DFT results

[r2SCAN+rVV10] clean a-InGaZnO4 slab, surface Zn atom (bonded to 5 O; 3.0 Å below the adsorbate-free surface's top heavy atom) beside reacted AlEt3 (split into C4H10Al (on O) and C2H5 (on Ga)), adsorbate coverage of 0.86 per nm² (remark: one small patch, and a learned potential made the glass; other products may be lower): length of the shortest zinc–oxygen bond = 1.95 Å, Zn-O bond length (max) = 2.25 Å